Computed values

1. amorphous In-Ga oxide (In:Ga = 1:2), Ga atom (neighbours O at 1.83, 1.83 and 1.91 Å; nearest metal Ga at 2.68 Å; 4.28 Å from the defect) with the most spin in its sphere at an O vacancy holding one H (charge 0; as H on metal; the missing O was bonded to 4 Ga; nearest metals Ga at 1.7 Å, Ga at 2.0 Å, Ga at 2.1 Å, Ga at 2.1 Å and Ga at 3.3 Å): r²SCAN (remark: not checked against measurements; a learned potential made the glass; this method's Ga and In couplings were 30 to 70% too small in two measured radicals; the isotropic part lacks core polarization; this form is never the stable one in HSE06) isotropic ⁶⁹Ga hyperfine coupling 1549 MHz, principal ⁶⁹Ga hyperfine value (smallest in size) 1479 MHz, principal ⁶⁹Ga hyperfine value (middle in size) 1485 MHz, principal ⁶⁹Ga hyperfine value (largest in size) 1683 MHz
2. amorphous InGaZnO4, Ga atom (neighbours O at 1.81, 1.88, 1.90 and 2.16 Å; nearest metal Zn at 2.98 Å; 2.13 Å from the defect) at an O vacancy with one H 3.5 Å away (charge 0; as H on metal; the missing O was bonded to 1 In, 1 Ga and 2 Zn; the metals nearest to the vacant site are Zn at 1.6 Å, Ga at 2.1 Å, Zn at 2.2 Å, Zn at 2.2 Å and Zn at 3.6 Å): r²SCAN (remark: not checked against measurements; a learned potential made the glass; this method's Ga and In couplings were 30 to 70% too small in two measured radicals; the isotropic part lacks core polarization; this form is never the stable one in HSE06) isotropic ⁶⁹Ga hyperfine coupling 198 MHz, principal ⁶⁹Ga hyperfine value (smallest in size) 163 MHz, principal ⁶⁹Ga hyperfine value (middle in size) 167 MHz, principal ⁶⁹Ga hyperfine value (largest in size) 263 MHz
3. a-InGaZnO (In:Ga:Zn = 1:4:1), Ga atom (neighbours O at 1.87, 1.89 and 1.91 Å; nearest metal Zn at 3.00 Å; 3.12 Å from the defect) with the most spin in its sphere at an O vacancy holding one H (charge 0; as H on metal; the missing O was bonded to 3 Ga; nearest metals Ga at 1.8 Å, Ga at 2.1 Å, Ga at 2.3 Å, Zn at 2.8 Å and Ga at 3.1 Å): r²SCAN (remark: not checked against measurements; a learned potential made the glass; this method's Ga and In couplings were 30 to 70% too small in two measured radicals; the isotropic part lacks core polarization; this form is never the stable one in HSE06) isotropic ⁶⁹Ga hyperfine coupling 4287 MHz, principal ⁶⁹Ga hyperfine value (smallest in size) 4207 MHz, principal ⁶⁹Ga hyperfine value (middle in size) 4208 MHz, principal ⁶⁹Ga hyperfine value (largest in size) 4447 MHz
4. amorphous gallium-zinc oxide (5:1 Ga:Zn), Ga atom (neighbours O at 1.79, 1.87 and 1.94 Å; nearest metal Ga at 3.01 Å; 1.7 Å from the defect) at an O vacancy (charge +1; the missing O was bonded to 3 Ga; nearest metals Ga at 1.5 Å, Ga at 1.7 Å, Ga at 3.0 Å, Ga at 3.2 Å and Ga at 3.6 Å): r²SCAN (remark: not checked against measurements; a learned potential made the glass; this method's Ga and In couplings were 30 to 70% too small in two measured radicals; the isotropic part lacks core polarization; this form is never the stable one in HSE06) isotropic ⁶⁹Ga hyperfine coupling 771 MHz, principal ⁶⁹Ga hyperfine value (smallest in size) 721 MHz, principal ⁶⁹Ga hyperfine value (middle in size) 727 MHz, principal ⁶⁹Ga hyperfine value (largest in size) 864 MHz
5. glassy Ga2O3, Ga atom (neighbours O at 1.81, 1.85 and 1.88 Å; H at 1.56 Å; nearest metal Ga at 3.08 Å; 1.56 Å from the defect) at an O vacancy holding one H (charge 0; as H on metal; the missing O was bonded to 3 Ga; nearest metals Ga at 1.9 Å, Ga at 2.1 Å, Ga at 2.3 Å, Ga at 3.1 Å and Ga at 3.1 Å): LAK on r²SCAN geometries (remark: not checked against measurements; a learned potential made the glass; the isotropic part lacks core polarization; this form is never the stable one in HSE06) isotropic ⁶⁹Ga hyperfine coupling 420 MHz, principal ⁶⁹Ga hyperfine value (smallest in size) 408 MHz, principal ⁶⁹Ga hyperfine value (middle in size) 408 MHz, principal ⁶⁹Ga hyperfine value (largest in size) 445 MHz